{"compound": "Fe3Ni", "space_group": "P4/mmm", "method": "r2SCAN", "E_f [eV/atom]": -0.04}
{"compound": "MgNi2O4", "space_group": "I41/amd", "method": "r2SCAN", "E_f [eV/atom]": -1.61}
{"compound": "Na2Cu2Si4O11·2H2O", "space_group": "P-1", "method": "r2SCAN+rVV10", "E_f [eV/atom]": -2.10}
{"compound": "Fe5CoGa2", "space_group": "P-4m2", "method": "revTPSS", "E_f [eV/atom]": -0.16}